compound & space group & case & functional & remark & result \\
\hline
V2CGe & P63/mmc & at 9 GPa & WC & - & DOS near E_F (about ±0.2 eV) 0.646 states/eV per atom \\
TiTaNbC3 & P-3m1, no. 164 & - & HSE & without LO-TO splitting & highest phonon wavenumber at q = 0 (without LO–TO splitting) 730 cm-1 \\
KTaF6 & Fm-3m, no. 225 & - & PBEsol+D3(BJ)-ATM & - & mean electronic dielectric constant ε_∞ 1.752; polarization-averaged long-wavelength refractive index 1.324; refractive index difference n_e − n_o 0.000 \\
Sr2TlInCl2Br4 & Pm, no. 6 & - & GGA-PBEsol & - & bulk modulus 13 GPa \\
ordered K0.8Li0.2I & R-3m, no. 166 & - & r²SCAN & - & electron effective mass m* 0.33 m_0 \\
Li4CaAs2 & R-3m & - & PET-OMat-S+D3(BJ) (machine-learned potential) & - & frequency of the lowest Γ-point optical mode (negative values denote imaginary frequencies) 108.0 cm-1; mean κ_lat (T = 300 K) 3.603 W/(m K); κ_L (⊥ c, 300 K) 4.016 W/(m K); κ_L along the c axis at 300 K 2.779 W/(m K); κ_l,avg (300 K, no isotope scattering) 3.625 W/(m K) \\
SnHf2S2Se4 & C2, no. 5 & - & PET-OMat-S+D3(BJ) (machine-learned potential) & - & formation energy -1.06 eV/atom \\
AgMnO2 & C2/m & -2% biaxial strain in the (100) plane & r²SCAN & not the ground state; without LO-TO splitting & highest phonon wavenumber at q = 0 (without LO–TO splitting) 643 cm-1 \\
Zr4GaC2P & P-6m2 & - & PET-OMAD-S (machine-learned potential) & without LO-TO splitting & highest phonon wavenumber at q = 0 (without LO–TO splitting) 542 cm-1 \\
ordered ZrTa0.5Nb0.5O4F & P2, no. 3 & (001) plane strained biaxially by +2.25%, remaining dimensions unchanged & r2SCAN+D3(BJ)-ATM & - & calculated min. direct gap 3.676 eV \\
BeSiSb2 & I-42d, no. 122 & - & LDA & - & bulk modulus 66 GPa \\
Na2YAgI5Br & P1, no. 1 & - & PET-OMat-S (machine-learned potential) & - & frequency of the lowest Γ-point optical mode (negative values denote imaginary frequencies) 23.92 cm-1 \\